Calculations on wurtzite BP in P63mc with PBE yield a lattice constant a of 3.198 Å and a lattice constant c of 5.303 Å.